DFT results

diamond cubic Si (Fd-3m), Au on Si's site next to N on Si's site, charge 0, spin 1, about C3v symmetry, nucleus: Si with 4 Si at 2.34 to 2.36 Å, 3.84 Å from the atom with the most spin, mean of 6 alike by r²SCAN on HSE06 geometries (remark: the ground state is unsure) -> Voronoi spin population of the atom 0.042 electrons
4H-carborundum (P63mc), F interstitial defect paired with a Si vacancy, 4H polytype, charge 0, spin 3/2, on the hexagonal site of Si, about Cs symmetry, nucleus: F with 1 C at 1.44 Å, part of the defect, 2.45 Å from the atom with the most spin by PBEsol on HSE06 geometries (remark: a state with opposed spins is lower; not HSE06's ground state) -> Voronoi spin population of the atom 0.143 electrons